Q: What does r²SCAN+SOC give for CsZn2(BO3)Cl2 (space group R32)?
A: The valence spin splitting is 0.00 meV and the conduction spin splitting is 0.00 meV.

Q: What does r²SCAN+SOC give for Ba2GeSe4 (space group Ama2, no. 40)?
A: The valence spin splitting is 0.00 meV, the valence spin splitting coefficient α is 0.12 eV Å and the conduction spin splitting is 0.00 meV.

Q: What does r²SCAN+SOC give for Cs3AgTe2O8 (space group P-3m1)?
A: The valence spin splitting is 0.00 meV, the valence spin splitting coefficient α is 0.00 eV Å, the conduction spin splitting is 0.00 meV and the conduction spin splitting coefficient α is 0.00 eV Å.

Q: What does r²SCAN+SOC give for C13H10Cl2O3S (space group P-1)?
A: The valence spin splitting is 0.00 meV, the valence spin splitting coefficient α is 0.00 eV Å, the conduction spin splitting is 0.00 meV and the conduction spin splitting coefficient α is 0.00 eV Å.

Task: estimate the r²SCAN+SOC result for PtOF2 (space group Pca2_1, no. 29).
Answer: valence spin splitting 57 meV, valence spin splitting coefficient α 0.28 eV Å, conduction spin splitting 7 meV and conduction spin splitting coefficient α 0.13 eV Å

Q: What does r²SCAN+SOC give for LiIr(SO4)2 (space group C2/m)?
A: The valence spin splitting is 0.00 meV, the valence spin splitting coefficient α is 0.00 eV Å, the conduction spin splitting is 0.00 meV and the conduction spin splitting coefficient α is 0.00 eV Å.

Task: estimate the r²SCAN+SOC result for CsVO2(SO4) (space group Pbcm).
Answer: valence spin splitting 0.00 meV, valence spin splitting coefficient α 0.00 eV Å, conduction spin splitting 0.00 meV and conduction spin splitting coefficient α 0.00 eV Å

Task: estimate the r²SCAN+SOC result for SiAsS3 (space group C2/m, no. 12).
Answer: valence spin splitting 0.00 meV, valence spin splitting coefficient α 0.00 eV Å, conduction spin splitting 0.00 meV and conduction spin splitting coefficient α 0.00 eV Å

Task: estimate the r²SCAN+SOC result for BaSnP2 (space group I-42d, no. 122).
Answer: valence spin splitting 0.00 meV and conduction spin splitting 3 meV

Q: What does r²SCAN+SOC give for Ca2Mg2GeSi (space group P4mm, no. 99)?
A: The valence spin splitting is 0.00 meV and the conduction spin splitting is 0.00 meV.

Q: What does r²SCAN+SOC give for AgBiCr2O8 (space group P-3m1, no. 164)?
A: The valence spin splitting is 0.00 meV, the valence spin splitting coefficient α is 0.00 eV Å, the conduction spin splitting is 0.00 meV and the conduction spin splitting coefficient α is 0.00 eV Å.

Task: estimate the r²SCAN+SOC result for Na2Pb3HfS6 (space group C2/m).
Answer: valence spin splitting 0.00 meV, valence spin splitting coefficient α 0.00 eV Å, conduction spin splitting 0.00 meV and conduction spin splitting coefficient α 0.00 eV Å